First-principles data

With r2SCAN, we obtain for a neutral Ag-on-In antisite in CaAuAgIn (space group F-43m) (32-atom cell, from the pure elements) (remark: doubtful) a defect formation energy of 0.5 eV. With LDA, we obtain for a neutral In monovacancy (site 7 of 7) in ordered In0.875Ga0.125Se (space group #156) (48-atom host supercell) (remark: doubtful) a total spin magnetic moment of the cell of 0.333 μ_B and a largest local magnetic moment (spin contribution) of 0.032 μ_B. Calculations on Mo substituting for Cr in FrCrN2 (space group Fd-3m) (1 in 8) with HSE06 (remark: doubtful: it includes the strain energy of another functional's geometry) yield a substitutional energy of -1.3 eV. Calculations on a neutral N interstitial in NbWGeSi3 (space group P4mm) (24-atom cell, from the pure elements) with PBEsol yield a defect formation energy of 2.4 eV. With PBEsol, we obtain for BaCa3Pd (space group Pm-3m) an electronic DOS in a window of about ±0.4 eV centered on the Fermi energy of 0.894 states/eV per atom. Calculations on a 2D slab of CaI3Tl (space group #11) (number of layers: 4) with HSE06 yield a conduction-band effective mass of 0.76 m_e. Calculations on AuIn2La3Mg3 (space group #157) with r2SCAN yield a lattice parameter along the a axis of 7.802 angstrom and a length of lattice vector c of 4.727 angstrom. Calculations on a Mn dopant on an Au site in Au2BiRb4Sb (space group #38) (1 of 8 replaced) with vdW-DF-C09 yield a total spin magnetic moment of the cell of 4 μ_B and a largest local magnetic moment (spin contribution) of 3.961 μ_B. With vdW-DF2, we obtain for the (001) surface plane of Nb11Ta (space group #71) (slab thickness = 14.8 Å) an electron work function of 4.0 eV. With PBEsol, we obtain for AsIn2N8PZn4 (space group #6) a transverse elastic wave velocity in the polycrystal of 3.589 km s⁻¹ and a ΘD (elastic) of 522.6 K. Calculations on a (10-11)-cut slab of Mo3Ti4 (roughly 11 Å in thickness, a {433} face of the cubic parent, outermost titanium substituted with tantalum) with HSE06 yield an electron work function of 3.4 eV. With r2SCAN, we obtain for BiIn2LaSe4 (space group #10) a volume per atom of 31 Å³/atom.